Computed values

At the PBEsol on HSE06 geometries level, Pt_Si in beta-Si3N4 (charge -3, spin 1/2, about C1 symmetry, nucleus: Si with 4 N at 1.70 to 1.76 Å, 2.84 Å from the atom with the most spin) (remark: the isotropic part lacks core polarization) shows a ²⁹Si isotropic hyperfine coupling constant of 3.71 MHz and an A_dip(²⁹Si) (A∥ = A_iso + 2A_dip) of -0.61 MHz.
At the HSE06 level, a nearest-neighbor Au_Si–N_Si pair in diamond cubic Si (charge -1, spin 1/2, about Cs symmetry, nucleus: Si with 4 Si at 2.36 to 2.37 Å, 5.9 Å from the atom with the most spin, mean of 2 alike) (remark: the isotropic part lacks core polarization) shows a ²⁹Si isotropic hyperfine coupling constant of -32.1 MHz and an A_dip(²⁹Si) (A∥ = A_iso + 2A_dip) of -4.10 MHz.
At the HSE06 level, Vac_Si in 3C-SiC (3C polytype, charge -1, spin 3/2, about Td symmetry, nucleus: Si with 4 C at 1.88 to 1.89 Å, 3.58 Å from the atom with the most spin, mean of 6 alike) (remark: the isotropic part lacks core polarization) shows a ²⁹Si isotropic hyperfine coupling constant of 0.48 MHz and an A_dip(²⁹Si) (A∥ = A_iso + 2A_dip) of -0.12 MHz.
According to HSE06, a nearest-neighbor O_i–O_i pair in quartz (SiO2) [P3_221, #154] (charge -1, spin 1/2, about C1 symmetry, nucleus: Si with 4 O at 1.61 to 1.62 Å, 2.92 Å from the atom with the most spin) (remark: the isotropic part lacks core polarization) has a ²⁹Si isotropic hyperfine coupling constant of 1.19 MHz and an A_dip(²⁹Si) (A∥ = A_iso + 2A_dip) of -0.58 MHz.